Simulation summary

We ran CCSD(T)//ωB97X-D3(BJ) on dissociative electron attachment to gas-phase SnCl(OH)3 forming OH⁻ and SnCl(OH)2 (remark: not checked against measurements) and found that its thermochemical threshold E_th(0 K) is 2.04 eV.

We ran r2SCAN-D4//ωB97X-D3(BJ) on dissociative electron capture by gaseous MoCl(NH2) to give Mo(NH2)⁻ and atomic chlorine (remark: not checked against measurements) and found that its thermochemical threshold E_th(0 K) is 4.06 eV.

We ran PBE0-D3(BJ)//ωB97X-D3(BJ) on the gas-phase ion-pair formation e⁻ + MoF5(NHtBu) → MoF4(NHtBu)⁺ + F⁻ + e⁻ (remark: not checked against measurements) and found that its thermochemical threshold E_th(0 K) is 8.54 eV.

When the gas-phase dissociative ionization e⁻ + SiCl(OH)2 → Si(OH)2⁺ + Cl + 2 e⁻ is calculated with B2GP-PLYP-D3(BJ)//ωB97X-D3(BJ) (remark: not checked against measurements), the thermochemical threshold E_th(0 K) is 11.70 eV.